DFT results

formula	symmetry	system	theory	E(compound) − E(competing-phase mixture) in BEEF-vdW [meV atom⁻¹]
AcNiGe2Si	I4mm	compare: mixture	BEEF-vdW against the same mixture	-1
Mg3Pt3Ge2Sb	I-4m2	compare: mixture	BEEF-vdW against the same mixture	34
PtCdIn	F-43m	compare: mixture	BEEF-vdW against the same mixture	15
ScNb2B4C	R-3m	compare: mixture	BEEF-vdW against the same mixture	39
SrNiIn2	Cmcm	compare: mixture	BEEF-vdW against the same mixture	-6
LiY2Si2	P4/mbm	compare: mixture	BEEF-vdW against the same mixture	53
KCu3Te3	Pm-3n	compare: mixture	BEEF-vdW against the same mixture	25
KYBeSe3	Cmcm	compare: mixture	BEEF-vdW against the same mixture	42